Simulation summary

HSE06 on r2SCAN geometries gives an O atom (bonded to 2 Ga and 1 Zn; 3.13 Å from the defect) at interstitial H (charge -1; as H on metal; nearest metals Zn at 1.6 Å, Zn at 1.8 Å, Ga at 2.9 Å, Zn at 3.2 Å and Zn at 3.3 Å) in amorphous ternary oxide containing gallium and zinc in a mole ratio of 1 to 1 (remark: such values missed their lab check; a learned potential made the glass; usually not the lowest form at this charge) a ¹⁷O quadrupole coupling constant (C_Q) of 6.38 MHz. HSE06 on r2SCAN geometries gives an O atom (bonded to 3 Ga; 2.92 Å from the defect) at interstitial H (charge -1; as a hydroxyl; nearest metals Ga at 2.4 Å, Ga at 2.6 Å, Ga at 2.7 Å, Ga at 2.7 Å and Ga at 2.8 Å) in amorphous ternary oxide containing indium and gallium in a mole ratio of 1 to 5 (remark: such values missed their lab check; a learned potential made the glass; metals trap two of the electrons, and in HSE06 such forms are almost never as stable as charge +1; the sign means little, as η is near 1) a ¹⁷O quadrupole coupling constant (C_Q) of -5.53 MHz.